| Compound | Symmetry | System | Functional | Remark | Result | observed |
|---|---|---|---|---|---|---|
| V3SrBa2O9 | P-3m1, #164 | - | SCAN+rVV10 | - | net moment 0.20 μB per atom | - |
| boron monoselenide | R3m, #160 | two-dimensional structure, 1 ML | PBEsol+D3(BJ) | - | ionization potential 5.38 eV | - |
| ZnMgSi2Sb2As2 | C2, #5 | - | DFT (LDA) | - | calculated band gap 0.44 eV | - |
| Hf4C2SbAs | P-6m2 | (11-20) surface, 6.7 Å film | hybrid DFT (HSE06) | - | calculated band gap 0.00 eV | - |
| AlInMgTe4 | I-4, #82 | - | DFT (r2SCAN) | - | lattice constant a 6.237 Å; lattice constant c 12.34 Å | - |
| (010)-oriented RhAsS surface | Pca2_1, #29 | 11.5-Å-thick slab | HISS | - | ionization potential 5.60 eV | - |
| Ge2SnTe4 | P-1, #2 | point defect Sb_Ge, 1 in every 10 substituted | DFT (r2SCAN) | - | substitution energy -0.19 eV | - |
| Ir8BaP4 | P-1, #2 | point defect Te_P, 1 in every 8 substituted | TM | - | density of states within about 0.4 eV of the Fermi level 0.444 states/eV per atom | - |
| Ga7P3As2Sb2 | Cm | neutral Ga vacancy (next to 4 Sb), 42-atom cell, from the pure elements | optPBE-vdW | doubtful: it includes the strain energy of another functional's geometry | defect formation energy 0.00 eV | - |
| ZrMgK2Se4 | P2/m, #10 | - | DFT-PBEsol | - | hole mass (harmonic mean over directions) 0.420 m_e; shear modulus (Hill average) 24.25 GPa; Young's modulus (Hill average) 60.91 GPa; highest zone-centre vibration of the computed cell 261.6 cm⁻¹; Poisson's ratio (Hill average) 0.256; longitudinal speed of sound in a polycrystal 4.231 km/s | - |
| Cs2TaCl6 | P-3m1 | - | DFT-PBEsol | - | calculated band gap 0.00 eV | - |
| Ge2OF4 | Cc, #9 | point defect H_i^×, periodic cell with 28 atoms | rVV10 | - | calculated widest gap near the Fermi level 1.652 eV; calculated gap between filled and empty levels 0.580 eV | - |
| SrAg2AuGa4 | I4/mmm | - | MACE-MPA-0 (machine-learned potential) | - | bulk modulus 55 GPa | - |
| (001)-oriented Ga2Ni3Ba surface | P-1, #2 | 13.9-Å-thick slab | DFT (r2SCAN) | - | surface energy 0.81 J/m² | - |
| (11-20)-oriented dicalcium nitride hydride surface | R-3m, #166 | 3.5-Å-thick slab | HISS | - | calculated smallest direct gap 2.349 eV | - |
| CrGaSe3 | P21/m | sheet, 2 layers | DFT (r2SCAN) | doubtful | mean electron mass 1.16 electron masses | - |
| InAl2P3 | P3m1 | Ge substituting for Al (site 4 of 4), 1 in 16 | hybrid DFT (HSE06) | doubtful | calculated widest gap near the Fermi level 0.494 eV; net spin moment of the cell 0.500 μB; largest spin moment on one atom 0.079 μB | - |
| (110)-oriented pyrite-type sodium hyperoxide surface | - | 7.7-Å-thick slab | DFT (r2SCAN) | - | electron affinity 3.07 eV | - |
| V3B2 | P4/mbm, #127 | point defect In_V (6-fold site), 1 in every 18 substituted | MS1 | - | density of states within about 0.4 eV of the Fermi level 0.412 states/eV per atom | - |
| Cu2Au3Ge | P4/mmm, #123 | point defect Sb_Ge, 1 in every 4 substituted | AM05 | doubtful: it includes the strain energy of another functional's geometry | substitution energy 0.15 eV | - |
| Mg3V2O8 | R-3m | - | HISS | - | calculated band gap 6.00 eV | Mg3V2O8 (Cmce): optical gap 3.85 eV (fundamental absorption boundary, optical absorption) |
| delafossite AgAlO2 | R-3m | - | HSE06+BSE | - | median energy of the optical transitions 5.156 eV | - |
| Ag2RuBr6 | - | neutral Ru vacancy in a sheet, 36-atom cell, from the pure elements | PET-OMat-S (machine-learned potential) | - | defect formation energy 2.08 eV | - |
| Ba3As2O2Se6 | P-3m1, #164 | - | MACE-MPA-0 (machine-learned potential) | - | elastic constant C11 19.48 GPa; elastic constant C12 30.90 GPa; elastic constant C13 19.48 GPa; elastic constant C33 74.41 GPa; elastic constant C44 1.14 GPa; highest zone-centre vibration of the computed cell 767.6 cm⁻¹ | - |